Computed values

[r²SCAN+rVV10] C6H12N2Te4 (space group P-1, no. 2): median energy of optical excitations = 4.127 eV
[r²SCAN+D4] Ga5H9 (space group I4mm, no. 107): median energy of optical excitations = 5.678 eV
[HSE06+BSE] Se (space group Cmcm): median energy of optical excitations = 2.887 eV
[mTASK] C5N4 (space group R3c, no. 161), +3% biaxial strain in the (11-20) plane: median energy of optical excitations = 9.816 eV